Compound, Symmetry, Case, Functional, Result
(10-11) hexagonal zirconium(II) oxide surface, -, -, DFT (r2SCAN), adsorption energy of H by r2SCAN -0.90 eV
CeRu2CP, Cmcm, -, DFT (r2SCAN), volume 15.1 Å³/atom
Ba3 O4 Sn1, "P2_1/c, no. 14", -, DFT (r2SCAN), energy of formation -2.47 eV/atom
Ag2CdSnSe3S, Cm, -, r2SCAN+rVV10, density 5.57 g/cm³; energy above competing phases 17 meV/atom; cohesive energy 3.17 eV/atom
barium hexatitanate, "P-1, no. 2", Ag(i) center, DFT (r2SCAN), volume that one added Ag atom takes up 21.1 Å³; change of the cell's net moment with one Ag atom added 0.95 μB
(10-11) N2 Sn1 Y3 surface, "P6_3/mmc, no. 194", -, r2SCAN+rVV10, surface energy 1.49 J/m2
La4Mg3Sn, R-3m, (01-18) surface, r2SCAN+rVV10, work function 3.15 eV
LiCu2As2, C2/m, -, DFT (r2SCAN), theoretical band gap 0.00 eV